r2SCAN+rVV10 predicts that IrPdNi2Si4 (space group Pm) (remark: doubtful: it includes the strain energy of another functional's geometry) has a formation energy from the elements of -0.54 eV/atom.
MACE-MPA-0 (machine-learned potential) gives AgInFe2Te4 (space group I-42m) ((001) in-plane biaxial strain of -0.75%) an average in-plane stress (tensile positive) of -0.305 GPa.
r2SCAN gives B2 NiAl (space group Pm-3m) a N(E) within ~0.2 eV of EF of 0.400 states/eV per atom and a Fermi velocity averaged over the Fermi surface of 7.225 10⁵ m/s.
r2SCAN predicts that Hf2Ti3VN6 (space group Cm) has a formation energy from the elements of -1.79 eV/atom.
r2SCAN gives HfZr4N5 (space group I4/m) an a-axis lattice constant of 7.230 angstrom, a c lattice constant of 4.575 angstrom, a theoretical density of 8.519 g/cc and an average nearest-neighbor distance of 2.261 angstrom.
PBEsol predicts that NaZnAs (space group P4/nmm) has a compression modulus of 43 GPa.
TPSS gives vanadium diselenide (VSe2) (space group P-3m1) (remark: doubtful) a total magnetic moment per atom of 0.22 μB/atom.
HSE06@PBE predicts that Pb6W2O10Br3Cl (space group Amm2) (+2% uniaxial strain along [001], other dimensions held) has a theoretical band gap of 3.62 eV.
PBE predicts that a 2D form of HfSeTe (in the MoSeTe lattice) has an average nearest-neighbor distance of 2.693 angstrom, a separation of the outermost nuclei along the surface normal of 4.060 angstrom and a ⟨d⟩ from the Hf site to its 8 NNs of 2.892 angstrom.
HSE06 gives scacchite (manganese(II) chloride) (space group R-3m) (remark: not the ground state) a largest local magnetic moment (spin contribution) of 4.520 μ_B.
PBEsol gives Sc3In2AlN6 (space group P3m1) ((0001) in-plane biaxial strain of +1.5%) an electron band mass of 0.38 m_e.
r2SCAN predicts that NaInW2O8 (space group I-4) has an electron band mass of 0.87 m_e.
PBEsol predicts that SnGeSi (space group Imm2) (+1.6% biaxial strain in the (100) plane, other dimensions held) has a theoretical band gap of 0.00 eV.
PBEsol predicts that KMnH3 (space group Pm-3m) (in the RbMnH3 lattice) has a total magnetic moment per atom of 0.00 μB/atom.
MACE-MPA-0 (machine-learned potential) gives LaYCuO4 (space group Aem2) (remark: without LO-TO splitting) a highest-frequency Γ mode without LO–TO splitting of 613 cm^-1.
PBE predicts that NbMoGe2Si2 (space group F222) (-1.5% uniaxial deformation along [100]) has a volume of 15.0 Å^3/atom.